[r²SCAN+rVV10] wurtzite-phase Al0.67Sc0.33N (0001) layer between two grounded Ru (0001) contacts, 6 cation planes thick, ordered alloy with zigzag chains of the rarer cation, hcp Ru strained to fit the film, abrupt single-domain model, at the interface that the polarization points toward (remark: not checked against measurements): areal number density of film Al to electrode Ru contacts = 15.7 per nm², shortest Al(film)–Ru(electrode) distance = 2.60 Å, average Al–Ru contact length (Al in the film, Ru in the electrode) = 2.87 Å, areal number density of film Sc to electrode Ru contacts = 14.5 per nm², shortest Sc(film)–Ru(electrode) distance = 2.77 Å, average Sc–Ru contact length (Sc in the film, Ru in the electrode) = 3.24 Å